* B diffusion along the bcc-Mo Σ13 (510)[001] symmetrical tilt grain boundary: RPBE (remark: the same calculation in r2SCAN missed its lab check) ΔE_seg (reference: most stable solute site in bulk Mo, negative = segregation favored) -3.64 eV